First-principles data

formula	symmetry	system	method	remark	result
tantalum nitride (Ta<sub>4</sub>N<sub>5</sub>)	I4/m	Al<sub>i</sub> diffusion	DFT-r2SCAN	-	Bader charge of Al (at the transition state) 2.54 e; magnetic moment of Al (at the transition state) 0.0 μB; relaxation volume (at the transition state) 12.5 Å³; shortest Al-N distance (at the transition state) 1.88 Å
hydroxylated α-Al2O3(0001), with 15.3 bridging OH per nm²	-	surface Al atom (bonded to 5 O, and to O of the adsorbate; 0.9 Å below the adsorbate-free surface's top heavy atom) beside the adsorbed product of the step OH* + CF3COOH → O2CCF3* + H2O, coverage 0.73 per nm²	r2SCAN on r2SCAN+rVV10 geometries	the product may have lower forms	Bader charge of Al (ground state) 2.51 e; Bader charge of Al (with the core hole, counting its charge) 3.00 e
2H-AlN	-	pair made of a native N interstitial and a native N interstitial, charge +2, atom: Al with 5 N at 1.79 to 2.32 Å and 2 Al at 2.60 to 2.61 Å, 1.8 Å from the defect	DFT-r2SCAN	-	Bader charge of Al (ground state) 2.38 e; change in the Bader charge of Al (from the perfect crystal) -0.02 e
bare NiAl(110)	-	surface Al atom (bonded to 6 Ni and 3 Al, and to O of the adsorbate; 0.2 Å above the adsorbate-free surface's top heavy atom) beside intact adsorbed N2O, coverage 1.08 per nm²	r2SCAN on r2SCAN+rVV10 geometries	at best metastable, as a reacted form is lower	Bader charge of Al (ground state) 1.88 e; Bader charge of Al (with the core hole, counting its charge) 0.64 e
bare RuAl(110)	-	surface Al atom (bonded to 6 Ru and 3 Al, and to C and Co of the adsorbate; 0.1 Å below the adsorbate-free surface's top heavy atom) beside reacted Co(CO)3(NO) (split into C2CoNO3 (on Al and Ru) and CO (on Ru)), coverage 1.00 per nm²	r2SCAN on r2SCAN+rVV10 geometries	other products may be lower	Bader charge of Al (ground state) 1.95 e; Bader charge of Al (with the core hole, counting its charge) 0.54 e
amorphous InGaZnO<sub>4</sub> surface with OH at an areal density of 6.9 nm⁻²	-	Al atom (bonded to O and 2 C, and to O of the surface) of intact adsorbed AlMe2(OiPr), coverage 0.86 per nm²	r2SCAN on r2SCAN+rVV10 geometries	one small patch, and a learned potential made the glass; the surface is metastable, as it has a lower form; a bond of the surface opens	Bader charge of Al (ground state) 2.37 e; Bader charge of Al (with the core hole, counting its charge) 2.59 e; adsorbate's gain of Bader electrons with the core hole (which overstates the charge transfer) 0.21
interstitial Al in amorphous Ru<sub>72</sub>B<sub>28</sub>	-	relaxed from the largest voids, mean over sites	DFT-r2SCAN	a learned potential made the glass	Bader charge of Al (at rest) 2.13 e; Bader volume of Al (at rest) 4.8 Å³; magnetic moment of Al (at rest) 0.0 μB; distance from Al to its nearest atom (at rest) 2.24 Å
extra Al atom in low-density amorphous SiO<sub>2</sub>	-	charge +1, mean over cells' lowest sites	DFT-r2SCAN	the glass is a bond-switching model	Bader charge of Al 2.60 e; net spin moment 0 μB